Computed values

Hg3TeSe2 (Imm2); r2SCAN; net magnetization: 0.0 μB per atom
Ti-W-Re compound Ti2WRe (Fm-3m); r2SCAN; net magnetization: 0.0 μB per atom
GdMnO3 (Pnma); r2SCAN+U+rVV10; largest atom-resolved magnetic moment: 6.85 μ_B; magnetization: 0.61 T; energy by which FM order is favored over the best competing order: -12 meV per magnetic atom
indium hafnium nitride (InHf3N2) (P6_3/mmc), (10-12) face; LDA; surface energy per unit area: 1.9 J m⁻²
BiSb3S6 (Pmc2_1); the Wannier-Mott model (on r2SCAN's masses and permittivity) (remark: by the Wannier-Mott model); computed electron–hole binding energy counted in the optical gap E_opt: 0.03 eV
Ti-Ni-Al compound Ti4NiAl11 (P4mm); r2SCAN; bulk modulus: 119 GPa
lithium cadmium chloride (Li6CdCl8) (Fm-3m); r2SCAN+rVV10; net magnetization: 0.0 μB per atom
barium copper arsenide (BaCuAs2) (Cmcm); r2SCAN+rVV10; elastic shear modulus: 32 GPa; elastic modulus: 83 GPa
Li2SnSiS4 (I-42m); PBEsol; net magnetization: 0.0 μB per atom
HfNi2 (I4/mmm), (001) surface, no spin; r2SCAN; surface energy per unit area: 2.2 J m⁻²
Ga2Si2O7 (P-1); r2SCAN; average volume per atom: 11 Å³ per atom
Ni32B24N (C2), spin-paired calculation; r2SCAN; computed VBM–CBM gap: 0.0 eV
Pt2MnSi (Cmcm); r2SCAN; elastic shear modulus: 65 GPa; elastic modulus: 175 GPa
Zn4Al (R-3m); r2SCAN; elastic shear modulus: 17 GPa; elastic modulus: 49 GPa
BeCdSi2As4 (I-4); the study of doping limits (r2SCAN, against HSE06's band edges); n-type doping limit below the conduction band minimum: 0.523 eV; Fermi-level limit for hole doping, measured upward from the top of the valence band: 0.10 eV
lithium calcium antimonide (LiCaSb) (P4/nmm); r2SCAN+rVV10; computed VBM–CBM gap: 1.1 eV